When Pd3Zn2Al2 (space group R-3m) is calculated with DFT-HSE06 (remark: doubtful: it includes the strain energy of another functional's geometry), the formation enthalpy is -0.78 eV per atom.
We ran DFT-r2SCAN on a Be-on-Ge substitution in A15 V3Ge (on 1 of 8 sublattice sites) and found that its a-axis length is 4.721 Å, its average bond length at the dopant site (12 nearest neighbors) is 2.587 Å and its per-atom volume change ΔV/V0 is -0.952 %.
We ran DFT-HSE06 on a (100) film of NiHfAs2 (about 10 Å thick (on the ordered crystal's own axes)) and found that its computed band gap is 0.00 eV.
We ran DFT-HSE06 on a neutral Al-on-La antisite defect in La2Pd4AuAl3 (space group P-4m2) (40-atom simulation cell, with respect to the elemental phases) (remark: doubtful: it includes the strain energy of another functional's geometry) and found that its E_form is 2.31 eV.
We ran TM on a Hf-on-Zr substitution (site 1 of 2) in ZrNiSi (space group Imm2) (on 1 of 8 sublattice sites) and found that its DOS within ~0.4 eV of EF is 0.574 states/eV per atom.
We ran DFT-HSE06 on a (110) thin film of Fe4PtNi (~8 Å thick, indexed on the ordered crystal's axes) and found that its work function φ is 4.79 eV.
We ran MS1 on In4SiCS2 (space group I-42m) and found that its reciprocal of the direction-averaged inverse hole effective mass is 0.775 m0 and its In2CS–In2SiS mixing energy (P-4m2 endmembers as reference) is -1.208 meV atom⁻¹.
We ran DFT-r2SCAN on an Au-on-Ag substitution (site 1 of 4) in Ag4Cu3Al (space group R3m) (on 1 of 16 sublattice sites) and found that its a-axis length is 2.809 Å, its unit-cell parameter c is 52.65 Å, its average bond length at the dopant site (12 nearest neighbors) is 2.815 Å and its per-atom volume change ΔV/V0 is 0.106 %.
When a PdAu3(0001) slab (space group P6_3/mmc) (9.4 Å thick layer) is calculated with DFT-PBEsol (remark: doubtful), the DOS within ~0.2 eV of EF is 0.411 states/eV per atom.
We ran DFT-r2SCAN on ordered ZnSe0.125Te0.875 (space group Cm) and found that its a-axis length is 14.07 Å, its cell length b is 8.548 Å and its unit-cell parameter c is 10.21 Å.
In the lab, Sn (phase not stated) shows a work function of 4.42 eV (polycrystal, not well substantiated, contact potential difference). We ran optB86b-vdW on a bct Sn(001) slab (space group I4/mmm) (16.9 Å thick layer) and found that its work function φ is 4.21 eV.
When a Cl-on-N substitution in w-BN (space group P6_3mc) (dopant: Cl, 2.78%) is calculated with DFT-r2SCAN (remark: doubtful: the cell's symmetry or starting geometry may have kept it from a lower structure), the cell spin magnetic moment is 1.919 Bohr magnetons and the highest spin magnetic moment among all atomic sites is 0.160 Bohr magnetons.